transition-state theory on optB88-vdW//r2SCAN+rVV10 (no better than guessing on published processes) predicts that the initial uptake of MoF6 with no inhibitor on bare Mo(110) surface relative to amorphous TiO<sub>2</sub> with 4.1 OH nm⁻² (precursor at 10 Pa) (remark: r2SCAN+rVV10 missed its lab check on sticking probabilities; first steps on ideal surfaces, not a film's selectivity; one patch of a glass that a learned potential made; this approach missed its lab check on selectivity; uptake on Mo(110) may be too high; uptake on TiO2 may be too high) has a log10 of the ratio of the uptake rate on Mo(110) to that on TiO<sub>2</sub> at 550 °C of 3.2.